{"formula": "β-Si3N4(10-10) with 4.5 NH2 and 4.5 NH per nm²", "case": "etch step (*N)3Si(NH2) + H2O(g) → (*N)3Si(OH) + NH3(g) (H2O replacing NH2), 1.32 nm² cell", "xc": "HSE06-D3(BJ)//r2SCAN+rVV10", "calculated initial thin-slab band gap including surface states [eV]": 4.67, "highest occupied level of the slab relative to the vacuum level before reaction [eV]": -5.52, "lowest unoccupied level of the slab relative to the vacuum level before reaction [eV]": -0.85, "calculated gap between the highest occupied and lowest unoccupied levels of the thin slab, surface states included, after the step and loss of any gaseous product [eV]": 4.66, "slab HOMO energy vs. vacuum after reaction, with any gas-phase product removed [eV]": -5.54, "position of the slab's lowest empty electronic level after the step and loss of any gaseous product (vacuum level set to zero) [eV]": -0.88}
{"formula": "OH-terminated SiO2(101) (α-cristobalite, single silanols, 4.9 OH nm⁻²)", "case": "etch step (*O)Si(CH3)3 + HCl(g) → *OH + SiCl(CH3)3(g) (HCl breaking the last Si-O back bond), simulation box with 1.63 nm² in-plane area", "xc": "HSE06-D3(BJ)//r2SCAN+rVV10", "calculated initial thin-slab band gap including surface states [eV]": 6.76, "highest occupied level of the slab relative to the vacuum level before reaction [eV]": -7.98, "lowest unoccupied level of the slab relative to the vacuum level before reaction [eV]": -1.21, "calculated gap between the highest occupied and lowest unoccupied levels of the thin slab at the TS, including surface states [eV]": 6.42, "calculated gap between the highest occupied and lowest unoccupied levels of the thin slab, surface states included, after the step and loss of any gaseous product [eV]": 7.75, "slab HOMO energy vs. vacuum after reaction, with any gas-phase product removed [eV]": -9.19}
{"formula": "Si(100)-(2×1):Cl with one Cl per dimer atom", "case": "etch step (*Si)2(*SiCl)Si• + XeF2(g) → (*Si)2(*SiCl)SiF + XeF(g) (the dangling bond taking F from XeF2), simulation box with 1.18 nm² in-plane area", "xc": "HSE06-D3(BJ)//r2SCAN+rVV10", "remark": "its k-points omit Γ, so the gap may be too wide", "calculated initial thin-slab band gap including surface states [eV]": 1.48, "highest occupied level of the slab relative to the vacuum level before reaction [eV]": -6.30, "lowest unoccupied level of the slab relative to the vacuum level before reaction [eV]": -4.83, "calculated gap between the highest occupied and lowest unoccupied levels of the thin slab, surface states included, after the step and loss of any gaseous product [eV]": 1.95, "slab HOMO energy vs. vacuum after reaction, with any gas-phase product removed [eV]": -6.61, "position of the slab's lowest empty electronic level after the step and loss of any gaseous product (vacuum level set to zero) [eV]": -4.66}